When Gd4Mo4O11 (Pbam) is calculated with r2SCAN meta-GGA, the bulk modulus is 174 GPa.
When Hf$_3$O (R-3c) is calculated with r2SCAN meta-GGA, the magnetic moment is 0.00 μB per atom.
We ran strained cells' levels (r²SCAN, without spin-orbit coupling) on Sr$_4$SbI$_5$ (C2/m) and found that its holes' deformation potential is 2.5 eV.
When the ordered Mg$_{0.75}$Cd$_{0.25}$Fe$_2$ (10-14) surface (R3m) is calculated with r2SCAN meta-GGA, the surface energy is 1.63 J/m².
We ran r2SCAN meta-GGA on Mn$_2$Ir (Cmmm) and found that its gain of a non-collinear order over the lowest collinear one is 28.7 meV per magnetic atom, its gain of a non-collinear order with the crystal held is 22.9 meV per magnetic atom, its gain of a non-coplanar order over the lowest flat or collinear one is 0.0 meV per magnetic atom, its gain of the lowest order found, collinear or not, over the try's own is 28.7 meV per magnetic atom, its angle between the nearest spins that lie on no one line is 152 ° and its net moment per magnetic atom with spins free to turn is 0.13 μB.
When La$_4$IrO$_7$ (C2/m) is calculated with r2SCAN meta-GGA (remark: the magnetic order is undecided), the largest atomic moment is 0.06 μB, the magnetisation is 0.01 T, the size of the spin polarisation at Fermi level is 12 % and the lead of parallel spins over the best other order is 2 meV per magnetic atom.
When TiTa$_2$Nb$_2$ (C2/m) is calculated with r2SCAN meta-GGA, the shear modulus is 40 GPa and the Young's modulus is 111 GPa.
When wolframite-type MnMoO$_4$ (P2/c) is calculated with r2SCAN meta-GGA, the largest atomic moment is 3.96 μB, the magnetisation is 0.00 T and the lead of parallel spins over the best other order is -35 meV per magnetic atom.
When Ba$_3$Mn$_2$O$_8$ (R-3m) is calculated with Boltzmann equation in r²SCAN, the share of the lattice thermal conductivity that is tunnelling between modes at 300 K by the Boltzmann equation in r2SCAN is 25.61 % and the mean width of the phonons, as a share of their frequency, at 300 K by the Boltzmann equation in r2SCAN is 6.51 %.
When KPbPS$_4$ (Pnma) is calculated with the Bethe-Salpeter equation for an X-ray absorption spectrum (on r²SCAN's bands), the cross-section at the first peak of the P K edge by the Bethe-Salpeter equation is 0.88 Mb.
When Sc$_2$PdGe (Fm-3m) is calculated with r2SCAN meta-GGA, the formation energy is -0.85 eV per atom.
When LaPdSn (P-62m) is calculated with r²SCAN+rVV10, the shear modulus is 43 GPa and the Young's modulus is 112 GPa.
When GdMgScO4 (Pnma) is calculated with HSE06 hybrid DFT, the calculated band gap is 4.66 eV.
When Nb$_5$W$_3$ (P4/mmm) is calculated with r2SCAN meta-GGA, the formation energy is -0.03 eV per atom.
When Lu3TaO7 (C2221) is calculated with r²SCANh (remark: without LO-TO splitting), the highest zone-center phonon is 926 cm⁻¹.
We ran r²SCAN+DMFT at 600 K with no U on the anions, paramagnetic, at long wavelengths on MgNi$_4$O$_8$ (R-3m) and found that its long-wave refractive index by DMFT is 3.057.
When the 10H-SiC (11-20) surface (P3m1) is calculated with r2SCAN meta-GGA, the surface energy is 3.07 J/m². As measured, SiC (phase not stated) has a mean surface energy of 2.8 J/m² (ceramic).
We ran r²SCAN+rVV10 on Mg2CdZn2Te5 (I-4m2) and found that its magnetic moment is 0.00 μB per atom.
We ran r²SCAN+rVV10 on ordered Mg$_{0.5}$Zn$_{0.5}$GeAs$_2$ (I-4) and found that its shear modulus is 35 GPa and its Young's modulus is 89 GPa.
When K$_2$Sn(BO$_3$)$_2$ (R-3m) (wavelength: 213, thickness: 1000, diameter: 30, bias: 2, gap: HSE06, bands: semilocal) is calculated with AMSET (on r²SCAN's bands), the mobility of electrons in the photodiode is 34.8 cm²/(V s) and the mobility of holes in the photodiode is 5.7 cm²/(V s).
When Cu2AlS3 (Cc) is calculated with r²SCAN+rVV10, the density is 3.87 g/cm³, the energy above competing phases is 4 meV/atom, the cohesive energy is 4.28 eV/atom and the states at Fermi level is 0.55 per eV per atom.
We ran an optimally tuned hybrid (PBE-based) on CuP$_2$ (P2$_1$/c) and found that its tuned share of exact exchange at short range is 18.3 % and its spread of the Wannier function that it's tuned on is 2.14 Å².
We ran r²SCAN with the coupling to phonons on ScZr$_4$N$_4$ (I4/m) and found that its Sommerfeld coefficient γ in r2SCAN is 14.67 mJ/(mol K²).
When Na$_2$GeS$_3$ (P-1) is calculated with HSE06 hybrid DFT, the calculated least direct gap is 3.49 eV.
We ran r2SCAN meta-GGA on the (110) surface of TiW (Cmmm) and found that its surface energy is 2.76 J/m².
We ran r2SCAN meta-GGA on W$_4$Mo$_5$ (I4/mmm) and found that its volume is 15.8 Å³ per atom.
We ran r2SCAN meta-GGA on Ag$_2$CdSiTe$_4$ (I-4) and found that its magnetic moment is 0.00 μB per atom.
When BiSe2 (C2/m) (temperature: 300) is calculated with HSE06+D3, the lattice thermal conductivity in its best direction at 300 K by the Boltzmann equation in HSE06 is 1.60 W/(m K), the mean lattice thermal conductivity with one isotope of each element at 300 K by the Boltzmann equation in HSE06 is 1.09 W/(m K), the share of the heat-carrying phonons' scattering that is by four-phonon collisions at 300 K by the Boltzmann equation in HSE06 is 10.0 %, the free path beyond which half of the heat is carried at 300 K by the Boltzmann equation in HSE06 is 17.0 nm, the lattice thermal conductivity along a at 300 K by the Boltzmann equation in HSE06 is 1.04 W/(m K) and the lattice thermal conductivity along b at 300 K by the Boltzmann equation in HSE06 is 1.60 W/(m K).
When the corundum-type Ti$_2$O$_3$ (01-12) surface (R-3c) is calculated with r2SCAN meta-GGA, the surface energy is 1.26 J/m².
We ran r2SCAN meta-GGA on ordered ScSe$_{0.5}$S$_{0.5}$ (R-3m) and found that its spread of the superconducting gap over the Fermi surface in r2SCAN, with any correction for spin-orbit coupling is 72 %, its London penetration depth without defects in r2SCAN, with any correction for spin-orbit coupling is 63 nm, its coherence length without defects in r2SCAN, with any correction for spin-orbit coupling is 361 nm, its product of λ and the phonons' mean square energy in r2SCAN, with any correction for spin-orbit coupling is 209 meV² and its logarithmic mean energy of the phonons that couple in r2SCAN, with any correction for spin-orbit coupling is 17.5 meV.
We ran Boltzmann equation in r²SCAN+U on V4O5F7 (P1) (remark: without scattering by spins) and found that its ratio of the best direction's lattice thermal conductivity to the worst's at 300 K by the Boltzmann equation in r2SCAN+U is 1.58, its lattice thermal conductivity in its worst direction at 300 K by the Boltzmann equation in r2SCAN+U is 4.47 W/(m K) and its mean lattice thermal conductivity in r2SCAN+U at 300 K is 5.63 W/(m K).
We ran r2SCAN meta-GGA on Ti$_2$CoAl$_8$ (P4/mmm) and found that its magnetic moment is 0.00 μB per atom.